r²SCAN+rVV10//rev-vdW-DF2 predicts that BF3* on Mo(110) (remark: the same calculation in rev-vdW-DF2 missed its lab check on binding energies) has a harmonic-oscillator adsorption free energy at 10 Pa, 200 °C of 0.30 eV, a harmonic-oscillator adsorption free energy at 10 Pa, 300 °C of 0.54 eV and a harmonic-oscillator adsorption free energy at 10 Pa, 400 °C of 0.78 eV.

RPBE//rev-vdW-DF2 gives NO adsorbed on the (010) surface of ScSi with mixed Sc/Si termination (lattice parameters c < a < b) (remark: the same calculation in rev-vdW-DF2 missed its lab check on binding energies) a harmonic-oscillator adsorption free energy at 10 Pa, 200 °C of -1.46 eV, a harmonic-oscillator adsorption free energy at 10 Pa, 300 °C of -1.22 eV and a harmonic-oscillator adsorption free energy at 10 Pa, 400 °C of -0.97 eV.

RPBE//rev-vdW-DF2 gives SiHI3 on Si-terminated Mo3Si(110) (remark: the same calculation in rev-vdW-DF2 missed its lab check on binding energies) a harmonic-oscillator adsorption free energy at 10 Pa, 200 °C of 0.64 eV, a harmonic-oscillator adsorption free energy at 10 Pa, 300 °C of 0.91 eV and a harmonic-oscillator adsorption free energy at 10 Pa, 400 °C of 1.17 eV.

optB88-vdW//rev-vdW-DF2 predicts that the Rh(acetylacetonate)(CO)2 adsorbate on the Rh(211) slab (acac: acetylacetonate) (remark: the same calculation in rev-vdW-DF2 missed its lab check on binding energies; some starts fell apart, so it may be short-lived) has a harmonic-oscillator adsorption free energy at 10 Pa, 200 °C of -2.71 eV, a harmonic-oscillator adsorption free energy at 10 Pa, 300 °C of -2.42 eV and a harmonic-oscillator adsorption free energy at 10 Pa, 400 °C of -2.13 eV.

RPBE//rev-vdW-DF2 predicts that cyclo[C(CH(CH3)2)CH2CH2C(CH3)CHCH](ads) on Ru(10-15) (remark: the same calculation in rev-vdW-DF2 missed its lab check on binding energies) has a harmonic-oscillator adsorption free energy at 10 Pa, 200 °C of 0.34 eV, a harmonic-oscillator adsorption free energy at 10 Pa, 300 °C of 0.65 eV and a harmonic-oscillator adsorption free energy at 10 Pa, 400 °C of 0.96 eV.

rev-vdW-DF2 predicts that MoOCl4 adsorbed on the Si-terminated (10-11) surface of hexagonal MoSi2 (remark: this method missed its lab check on binding energies) has a harmonic-oscillator adsorption free energy at 10 Pa, 200 °C of -1.81 eV, a harmonic-oscillator adsorption free energy at 10 Pa, 300 °C of -1.52 eV and a harmonic-oscillator adsorption free energy at 10 Pa, 400 °C of -1.24 eV.

r²SCAN+rVV10//rev-vdW-DF2 predicts that Co(tmeda)Cl2 adsorbed on Co/Si-terminated CoSi(100) (tmeda: tetramethylethylenediamine) (remark: the same calculation in rev-vdW-DF2 missed its lab check on binding energies; the energy of spin polarization is rev-vdW-DF2's; the slab's lower magnetic state isn't used) has a harmonic-oscillator adsorption free energy at 10 Pa, 200 °C of -1.48 eV, a harmonic-oscillator adsorption free energy at 10 Pa, 300 °C of -1.13 eV and a harmonic-oscillator adsorption free energy at 10 Pa, 400 °C of -0.79 eV.

rev-vdW-DF2 gives SiF4 adsorbed on C49 TiSi2(021) with Si termination (a < c < b setting) (remark: this method missed its lab check on binding energies) a harmonic-oscillator adsorption free energy at 10 Pa, 200 °C of 0.88 eV, a harmonic-oscillator adsorption free energy at 10 Pa, 300 °C of 1.09 eV and a harmonic-oscillator adsorption free energy at 10 Pa, 400 °C of 1.29 eV.

RPBE//rev-vdW-DF2 predicts that CH3NH2 on Al-terminated RuAl(100) (remark: the same calculation in rev-vdW-DF2 missed its lab check on binding energies; the program warned about an electronic state) has a harmonic-oscillator adsorption free energy at 10 Pa, 200 °C of 0.64 eV, a harmonic-oscillator adsorption free energy at 10 Pa, 300 °C of 0.88 eV and a harmonic-oscillator adsorption free energy at 10 Pa, 400 °C of 1.12 eV.

RPBE//rev-vdW-DF2 gives IrF6 on Al/Ir-terminated IrAl(110) (remark: the same calculation in rev-vdW-DF2 missed its lab check on binding energies; the surface itself rearranges; some starts fell apart, so it may be short-lived) a harmonic-oscillator adsorption free energy at 10 Pa, 200 °C of -1.29 eV, a harmonic-oscillator adsorption free energy at 10 Pa, 300 °C of -1.03 eV and a harmonic-oscillator adsorption free energy at 10 Pa, 400 °C of -0.77 eV.

rev-vdW-DF2 gives CH3N(CH3)CH2CHCH2 on Ni/Si-terminated NiSi(111) (remark: this method missed its lab check on binding energies) a harmonic-oscillator adsorption free energy at 10 Pa, 200 °C of -0.78 eV, a harmonic-oscillator adsorption free energy at 10 Pa, 300 °C of -0.45 eV and a harmonic-oscillator adsorption free energy at 10 Pa, 400 °C of -0.13 eV.

RPBE//rev-vdW-DF2 predicts that CH3N(CH3)CH2C(CH3)O adsorbed on Al-terminated θ-CuAl2(001) (remark: the same calculation in rev-vdW-DF2 missed its lab check on binding energies) has a harmonic-oscillator adsorption free energy at 10 Pa, 200 °C of 0.23 eV, a harmonic-oscillator adsorption free energy at 10 Pa, 300 °C of 0.56 eV and a harmonic-oscillator adsorption free energy at 10 Pa, 400 °C of 0.88 eV.

optB88-vdW//rev-vdW-DF2 gives SiH3Br on Si-terminated Mo5Si3(110) (remark: the same calculation in rev-vdW-DF2 missed its lab check on binding energies) a harmonic-oscillator adsorption free energy at 10 Pa, 200 °C of -0.01 eV, a harmonic-oscillator adsorption free energy at 10 Pa, 300 °C of 0.24 eV and a harmonic-oscillator adsorption free energy at 10 Pa, 400 °C of 0.49 eV.

r²SCAN+rVV10//rev-vdW-DF2 predicts that CH3N(CH3)CH2C(CH3)O on Al/Ni-terminated NiAl(110) (remark: the same calculation in rev-vdW-DF2 missed its lab check on binding energies) has a harmonic-oscillator adsorption free energy at 10 Pa, 200 °C of -0.15 eV, a harmonic-oscillator adsorption free energy at 10 Pa, 300 °C of 0.18 eV and a harmonic-oscillator adsorption free energy at 10 Pa, 400 °C of 0.50 eV.

r²SCAN+rVV10//rev-vdW-DF2 predicts that Co(acac)2 adsorbed on Al/Co-terminated CoAl(110) (acac: acetylacetonate) (remark: the same calculation in rev-vdW-DF2 missed its lab check on binding energies; may be bound too weakly, as this method favours another spin; the slab's lower magnetic state isn't used) has a harmonic-oscillator adsorption free energy at 10 Pa, 200 °C of -1.13 eV, a harmonic-oscillator adsorption free energy at 10 Pa, 300 °C of -0.76 eV and a harmonic-oscillator adsorption free energy at 10 Pa, 400 °C of -0.39 eV.

RPBE//rev-vdW-DF2 predicts that MeCpH adsorbed on Ir(211) (MeCpH: 1-methylcyclopentadiene) (remark: the same calculation in rev-vdW-DF2 missed its lab check on binding energies) has a harmonic-oscillator adsorption free energy at 10 Pa, 200 °C of -0.47 eV, a harmonic-oscillator adsorption free energy at 10 Pa, 300 °C of -0.17 eV and a harmonic-oscillator adsorption free energy at 10 Pa, 400 °C of 0.13 eV.

rev-vdW-DF2 predicts that Al(N(CH3)2)Cl2* on Al-terminated Al3Ti(110) (remark: this method missed its lab check on binding energies) has a harmonic-oscillator adsorption free energy at 10 Pa, 200 °C of -1.06 eV, a harmonic-oscillator adsorption free energy at 10 Pa, 300 °C of -0.77 eV and a harmonic-oscillator adsorption free energy at 10 Pa, 400 °C of -0.49 eV.

RPBE//rev-vdW-DF2 predicts that SiO on Si-terminated tetragonal WSi2(112) (remark: the same calculation in rev-vdW-DF2 missed its lab check on binding energies) has a harmonic-oscillator adsorption free energy at 10 Pa, 200 °C of -0.75 eV, a harmonic-oscillator adsorption free energy at 10 Pa, 300 °C of -0.51 eV and a harmonic-oscillator adsorption free energy at 10 Pa, 400 °C of -0.26 eV.

r²SCAN+rVV10//rev-vdW-DF2 gives AlCl2F adsorbed on Al-terminated γ-TiAl(110) (remark: the same calculation in rev-vdW-DF2 missed its lab check on binding energies; the slab's lower magnetic state isn't used) a harmonic-oscillator adsorption free energy at 10 Pa, 200 °C of -1.00 eV, a harmonic-oscillator adsorption free energy at 10 Pa, 300 °C of -0.74 eV and a harmonic-oscillator adsorption free energy at 10 Pa, 400 °C of -0.48 eV.

RPBE//rev-vdW-DF2 predicts that atomic Br adsorbed on Al-terminated Al3Ta(110) (remark: the same calculation in rev-vdW-DF2 missed its lab check on binding energies) has a harmonic-oscillator adsorption free energy at 10 Pa, 200 °C of -2.07 eV, a harmonic-oscillator adsorption free energy at 10 Pa, 300 °C of -1.88 eV and a harmonic-oscillator adsorption free energy at 10 Pa, 400 °C of -1.68 eV.

r²SCAN+rVV10//rev-vdW-DF2 predicts that SiI2 on Co/Si-terminated CoSi2(110) (remark: the same calculation in rev-vdW-DF2 missed its lab check on binding energies; an adsorbate has partly split) has a harmonic-oscillator adsorption free energy at 10 Pa, 200 °C of -1.64 eV, a harmonic-oscillator adsorption free energy at 10 Pa, 300 °C of -1.38 eV and a harmonic-oscillator adsorption free energy at 10 Pa, 400 °C of -1.11 eV.

RPBE//rev-vdW-DF2 predicts that atomic F on Si-terminated IrSi(011) (axes b < a < c) (remark: the same calculation in rev-vdW-DF2 missed its lab check on binding energies) has a harmonic-oscillator adsorption free energy at 10 Pa, 200 °C of -4.07 eV, a harmonic-oscillator adsorption free energy at 10 Pa, 300 °C of -3.86 eV and a harmonic-oscillator adsorption free energy at 10 Pa, 400 °C of -3.65 eV.

RPBE//rev-vdW-DF2 gives SiClF3 on Si/Ti-terminated Ti5Si3(0001) (remark: the same calculation in rev-vdW-DF2 missed its lab check on binding energies; its magnetic state may differ from rev-vdW-DF2's; the program warned about an electronic state; some starts fell apart, so it may be short-lived) a harmonic-oscillator adsorption free energy at 10 Pa, 200 °C of 0.50 eV, a harmonic-oscillator adsorption free energy at 10 Pa, 300 °C of 0.76 eV and a harmonic-oscillator adsorption free energy at 10 Pa, 400 °C of 1.02 eV.

r²SCAN+rVV10//rev-vdW-DF2 predicts that Cu(acac)2 adsorbed on Cu(111) (acac: acetylacetonate) (remark: the same calculation in rev-vdW-DF2 missed its lab check on binding energies) has a harmonic-oscillator adsorption free energy at 10 Pa, 200 °C of -0.65 eV, a harmonic-oscillator adsorption free energy at 10 Pa, 300 °C of -0.37 eV and a harmonic-oscillator adsorption free energy at 10 Pa, 400 °C of -0.09 eV.

optB88-vdW//rev-vdW-DF2 predicts that O2* on W(110) (remark: the same calculation in rev-vdW-DF2 missed its lab check on binding energies; some starts fell apart, so it may be short-lived) has a harmonic-oscillator adsorption free energy at 10 Pa, 200 °C of -0.50 eV, a harmonic-oscillator adsorption free energy at 10 Pa, 300 °C of -0.27 eV and a harmonic-oscillator adsorption free energy at 10 Pa, 400 °C of -0.05 eV.

r²SCAN+rVV10//rev-vdW-DF2 predicts that CH3C(O)CHCCH2 adsorbed on Al/Sc-terminated Al3Sc(111) (remark: the same calculation in rev-vdW-DF2 missed its lab check on binding energies) has a harmonic-oscillator adsorption free energy at 10 Pa, 200 °C of -1.98 eV, a harmonic-oscillator adsorption free energy at 10 Pa, 300 °C of -1.67 eV and a harmonic-oscillator adsorption free energy at 10 Pa, 400 °C of -1.36 eV.

optB88-vdW//rev-vdW-DF2 gives SiH3N(C(CH3)(NCH3))(CH3) on NiSi2(111) with Si termination (remark: the same calculation in rev-vdW-DF2 missed its lab check on binding energies) a harmonic-oscillator adsorption free energy at 10 Pa, 200 °C of 0.32 eV, a harmonic-oscillator adsorption free energy at 10 Pa, 300 °C of 0.62 eV and a harmonic-oscillator adsorption free energy at 10 Pa, 400 °C of 0.92 eV.